regular indium–oxygen bond near the interface of Al₂O₃ on cation-terminated In₀.₅Ga₀.₅As(001), 0.5 Å into the amorphous Al2O3 from interface 1, the upper cation-terminated (001) face of In0.5Ga0.5As against Al2O3, total charge 0, reaction: among the atoms of In-O + HF, a step that breaks In-O and F-H and forms O-H by r²SCAN (remark: one path at one site in one model; a more direct path may be much lower; only H's modes are counted; not checked against measurements) → zero-point energy contribution to the forward reaction barrier for hydrogen (¹H) 0.001 eV, ZPE correction to E_a,fwd with D in place of H 0.001 eV, ΔZPE‡_rev (H) -0.076 eV, ΔZPE‡_rev (D) -0.054 eV, zero-point energy correction to the reaction energy, with hydrogen 0.077 eV, change in reaction energy due to zero-point energy, deuterated 0.054 eV